Simulation summary

formula, space group, system, theory, remark, formation energy per atom [eV per atom]
ZnCd5O6, P31m, -, LAK, doubtful: it includes the strain energy of another functional's geometry, -1.41
ordered W0.25Mo0.75O3, Amm2, -, rev-vdW-DF2, -, -2.10
LiLaCdP2, Pmmm, -, PET-OMAD-S (machine-learned potential), -, -0.77
CsPbBrCl2 perovskite, P4/mmm, -, MACE-MPA-0 (machine-learned potential), -, -1.58
PdAsP, Cc, -, WC, doubtful: it includes the strain energy of another functional's geometry, -0.36
Ta3NbO10, Pm, -, MACE-MPA-0 (machine-learned potential), -, -2.96
Cs2PdHgI6, I4/mmm, -, DFT-PBE, -, -0.92
GaBNP, R3m, -, DFT-PBE, -, -0.42
CuPd5P2As2, Fmm2, -, DFT-PBEsol, -, -0.20
InGaBAlP4, Pm, -, SCAN, doubtful: it includes the strain energy of another functional's geometry, -0.30
ordered In0.2Ga0.4Al0.4Sb, R3m, -, DFT-PBE, -, -0.14
Ta2Si3C5, R3m, -, WC, doubtful: it includes the strain energy of another functional's geometry, 0.01
PdAu2Cu5, P4/mmm, -, vdW-DF-cx, -, -0.06
Mg2CdO3, Immm, -, rVV10, doubtful: it includes the strain energy of another functional's geometry, -2.28
ordered Zr0.5Ti0.5N, P4/mmm, -, PET-OMat-S (machine-learned potential), -, -1.73
TiSiO4, Cmmm, -, SevenNet-l3i5 (machine-learned potential), -, -2.77
Heusler Ni2MgSn, -, -, DFT-PBE, doubtful: it includes the strain energy of another functional's geometry, -0.19
Cs2TiBrI5, I4mm, -, revTPSS, doubtful: it includes the strain energy of another functional's geometry, -1.32
Sn4S5Se3, Pm, "sheet, 1 layer", PBE+D3(BJ), -, -0.40
Cu3AgO2, R-3m, -, DFT-r2SCAN, -, -0.44
SbScSe2Te, R3m, -, PBE+D3(BJ), -, -0.81
Cd3SeTe2, Imm2, -, DFT-r2SCAN, -, -0.62
W2MoSi3Ge3, C2, -, LAK, doubtful: it includes the strain energy of another functional's geometry, 0.06
Mo3Te2Se4, -, sheet, PET-OMat-S (machine-learned potential), -, -0.55